- Y₂MnGa₃ (#194), substitutional Cu on the Mn site, 16.7% Cu-doped: DFT (r2SCAN) a-axis length 5.571 Å, cell parameter along the c axis 8.593 Å, mean distance between the dopant and its 6 nearest neighbours 2.673 Å, per-atom volume change ΔV/V0 -0.787 %